Simulation summary

formula	space group	system	method	result
BiSbTe₃	R3m	-	r2SCAN+D3(BJ)	E_form -0.20 eV per atom
cubic perovskite RbMgF3	Pm-3m	neutral Mg vacancy, 35-atom cell	SCAN	net μ_spin per cell 2 μ_B; max. atomic spin moment ms 0.173 μ_B
Al₅Ni (100)	Cmmm	3.9 Å thick layer	EAM (force field)	surface energy σ 1.13 J/m^2
HfTaNbC3	Imm2	(010) surface, 6.7 Å film	rev-vdW-DF2	D(E) averaged from about 0.2 eV below to about 0.2 eV above EF 0.277 states/eV per atom
InSb₂S₄Cl	C2/m	free-standing 2D crystal, thickness of 2 layers	r2SCAN+D3(BJ)	EA 4.26 eV
ordered Al₀.₈Ga₀.₂As₀.₂Sb₀.₈	Cm	-	PBEsol	electron effective mass m* 0.21 m0
NiCoB	Ima2	-	SevenNet-l3i5 (machine-learned potential)	lowest zone-center optical phonon frequency (negative if imaginary) 125.8 1/cm
SeO₃ (selenium trioxide)	C2/m	-	PBE+D3(BJ)	static k value 9.2
NbTaO₅ (010)	P2₁/m	9.6 Å thick layer	PBE	ionization energy 6.21 eV
YP (yttrium phosphide)	Fm3̄m	(001)-oriented surface, 22.4 Å thick layer	PBE+SOC	D(E) averaged from about 0.2 eV below to about 0.2 eV above EF 0.096 states/eV per atom
chalcopyrite InGaP2	I-42d	(110) surface, 8.0 Å film	HSE06@PBE	EA 3.75 eV
zirconium carbosulfide MAX phase	-	neutral Zr-on-C antisite defect (Zr_C), relative to the pure elements, supercell of 32 atoms	PBE	E_f 9.70 eV